When Al$_6$AuPd$_5$ (P2/m) is calculated with r2SCAN, the lattice parameter a is 4.341 Å, the cell length b is 6.133 Å and the c lattice constant is 6.872 Å.